First-principles data

At the r2SCAN+D3(BJ) level, a neutral Al interstitial in In5AlAs6 (P-1) (36-atom cell) shows a mean density of states in a window of roughly ±0.4 eV centred on E_F of 0.373 states/eV per atom.
At the r2SCAN+SOC level, a neutral iridium vacancy in orthorhombic IrMoRhW (Pmmm) (periodic cell with 32 atoms) shows a mean density of states in a window of roughly ±0.4 eV centred on E_F of 0.620 states/eV per atom.
At the r2SCAN+rVV10 level, a neutral nickel vacancy in tetragonal MgNNiRh2 (P4/mmm) (periodic cell with 30 atoms) shows a mean density of states in a window of roughly ±0.4 eV centred on E_F of 0.647 states/eV per atom.
At the DFT-PBEsol level, Sc substituting for Ta in D022 TaPd3 (I4/mmm) (11.1% Sc) shows a mean density of states in a window of roughly ±0.4 eV centred on E_F of 0.388 states/eV per atom.
According to DFT-r2SCAN, a neutral Sn vacancy in La3Rh2PtSn3 (P31m) (27-atom cell) has a mean density of states in a window of roughly ±0.4 eV centred on E_F of 0.537 states/eV per atom.
At the DFT-HSE06 level, Ni substituting for Pd in Y3PdAg2 (P4/mmm) (1 in 4) shows a mean density of states in a window of roughly ±0.4 eV centred on E_F of 0.592 states/eV per atom.
At the mBEEF level, lead incorporated on the silver sublattice in tetragonal AgInSn2 (P4/mmm) (1/9 substitution) shows a mean density of states in a window of roughly ±0.4 eV centred on E_F of 0.398 states/eV per atom.
According to EV93, oxygen incorporated on the nitrogen sublattice in orthorhombic GaNZr3 (Cmcm) (1/6 substitution) has a mean density of states in a window of roughly ±0.4 eV centred on E_F of 0.578 states/eV per atom.
According to r2SCAN+D3(BJ), bismuth incorporated on the tellurium sublattice in monoclinic Cu2Te (C2/m) (1/8 substitution) has a mean density of states in a window of roughly ±0.4 eV centred on E_F of 0.251 states/eV per atom.
At the DFT-HSE06 level, a neutral Ir vacancy in IrCuAl2 (Cmme) (32-atom cell) shows a mean density of states in a window of roughly ±0.4 eV centred on E_F of 0.157 states/eV per atom.
At the r2SCAN+SOC level, indium incorporated on the gallium sublattice in tetragonal B2GaMg2Rh5 (P4/mbm) (1/4 substitution) shows a mean density of states in a window of roughly ±0.4 eV centred on E_F of 0.269 states/eV per atom.
At the mBEEF level, antimony incorporated on the selenium sublattice (site 2 of 3) in hexagonal S2Se6TaW3 (P-6m2) (16.7% Sb doping) shows a mean density of states in a window of roughly ±0.4 eV centred on E_F of 0.353 states/eV per atom.
At the GFN1-xTB (tight binding) level, arsenic incorporated on the tin sublattice (next to 2 Si and 2 Sn) in triclinic GeSi11Sn2 (P1) (1/4 substitution) shows a mean density of states in a window of roughly ±0.4 eV centred on E_F of 0.256 states/eV per atom.
At the r2SCAN+rVV10 level, Zn substituting for Au in Y6AuAg5 (P2/m) (1 in 4) shows a mean density of states in a window of roughly ±0.4 eV centred on E_F of 0.644 states/eV per atom.
At the DFT-PBEsol level, monoclinic Ca2Cu4LaSi4 (C2/m) shows a mean density of states in a window of roughly ±0.4 eV centred on E_F of 0.458 states/eV per atom.
According to r2SCAN+rVV10, μ-Fe6Nb7 has a mean density of states in a window of roughly ±0.4 eV centred on E_F of 0.900 states/eV per atom, a spin polarization near E_F of 3.81 % and a max. atomic spin moment m_s of 2.477 μ_B.